{"compound": "ordered YTe0.5Se0.5", "space_group": "R-3m", "method": "WC", "density of states within about 0.4 eV of the Fermi level [states/eV per atom]": 0.424}
{"compound": "Heusler SnFe2V", "method": "DFT (PBEsol)", "remark": "not the ground state", "density of states within about 0.4 eV of the Fermi level [states/eV per atom]": 1.035, "spin polarisation near the Fermi level [%]": 40.31, "largest spin moment on one atom [μB]": 0.588}